Computed values

When FeNS (Pmn2<sub>1</sub>, orthorhombic) is calculated with PBEsol, the average nearest-neighbor distance for sulfur atoms is 1.689 angstrom.
We ran r2SCAN on Sn2Ge8Se3S3Te4 (Amm2) and found that its average nearest-neighbor distance for sulfur atoms is 2.406 angstrom.
When Tl4C2SeS5 (C2) is calculated with r2SCAN, the average nearest-neighbor distance for sulfur atoms is 1.709 angstrom and the average nearest-neighbor distance for selenium atoms is 1.897 angstrom.
We ran r²SCAN+D3(BJ) on AlInS<sub>2</sub>Te (Cm, monoclinic) and found that its average nearest-neighbor distance for sulfur atoms is 2.265 angstrom and its average nearest-neighbor distance for tellurium atoms is 2.617 angstrom.